DFT results

Q: What does r2SCAN give for SrSnO3 in P63/mmc?
A: The shear modulus is 44 GPa and the Young's modulus is 118 GPa.